Crystal	Symmetry	System	Theory	Remark	Result
cubic ZrNbAl₄	F-43m, no. 216	-0.5% biaxial strain in the (001) plane	DFT (r2SCAN)	-	D_calc 4.897 g cm⁻³; mean nearest-neighbour (NN) spacing 2.739 Å; shortest Nb–neighbor distance in the first coordination shell 3.039 Å; distance from niobium to the furthest atom in its first coordination sphere 3.180 Å; out-of-plane strain normal to (001) 0.228 %
orthorhombic MnFeB₂	Amm2, no. 38	-	DFT (r2SCAN)	without LO-TO splitting	highest phonon wavenumber at q = 0 (without LO–TO splitting) 792 1/cm
Ba2Bi2O2Te3	C2/m	-	DD-r2SCANH	-	calculated band gap E_g 1.86 eV
trigonal KNaZn₂Sb₂	P-3m1, no. 164	-	DFT-PBEsol	doubtful	average high-frequency dielectric constant 14.90; n_∞ (orientational average) 3.860
monoclinic NaInS₂	C2, no. 5	-	DFT-PBEsol	-	softest optical mode frequency at q = 0 (negative if unstable) 49.76 1/cm; average high-frequency dielectric constant 5.440; n_∞ (orientational average) 2.333
tetragonal Sr₂HFCl₂	P-4m2, no. 115	-	HSE12	-	bulk elastic modulus 46 GPa
PoAl2S4	I4/m	-	TM	-	cell volume per atom 22.8 Å^3/atom
rhombohedral Al₂AsSb	R3m, no. 160	-	PET-OMAD-S (machine-learned potential)	-	bulk elastic modulus 57 GPa